Tl2TeO6 (space group P321, #150), gap: HSE06, wavelength: 589, thickness: 500; r2SCAN+rVV10 with independent particles and HSE06's gap, where absorption reaches 1 per μm (remark: 0.76 eV above the gap); absorption onset (α = 1 μm⁻¹): 1.81 eV
La2MnIrN4 (space group P3_121, #152); DFT-r2SCAN; enthalpy of formation: -0.97 eV/atom
YThFe4B4 (space group P4/mmm, #123); DFT-r2SCAN (remark: the magnetic order is undecided); net spin moment: 0.00 μB/atom
La2NbO5 (space group Cm); DFT-r2SCAN; enthalpy of formation: -3.38 eV/atom
TiAs (space group Fm-3m); r2SCAN+rVV10; volumetric mass density: 5.92 g/cm^3; formation energy with respect to competing phases: 99 meV atom⁻¹; cohesive energy (E_coh): 4.97 eV/atom; DOS at EF: 0.62 per eV per atom
BaSnRuO5 (space group R-3m, #166); DFT-r2SCAN (remark: the magnetic order is undecided); largest site-resolved magnetic moment: 1.14 Bohr magnetons
BaB3C2N (space group C2, #5); DFT-HSE06; calculated Eg: 0.00 eV
SnGe7P16 (space group Pm); DFT-r2SCAN; enthalpy of formation: 0.00 eV/atom
magnesia (MgO) (space group P6_3/mmc, #194); r2SCAN+rVV10; calculated Eg: 5.40 eV; vs lab value: MgO (rock-salt, Fm-3m): band gap = 8.0 eV (approximate value)
Au2GeMoO6 (space group C222_1, #20); DFT-r2SCAN; mean atomic volume: 13.9 Å^3/atom
Al2V2O7 (space group P-1, #2), no spin; DFT-r2SCAN; volumetric mass density: 4.38 g/cm^3; cohesive energy (E_coh): 6.17 eV/atom
tetragonal calcium chloride; DFT-r2SCAN; energy of the fluorite polymorph relative to this structure: 44 meV atom⁻¹